{"formula": "rhombohedral TiMoC2(10-10) surface", "sg": "R-3m", "case": "thickness t = 5.3 Å", "xc": "r²SCAN+rVV10", "near-Fermi-level density of states (DOS, window half-width ≈ 0.2 eV) [states/eV per atom]": 0.493}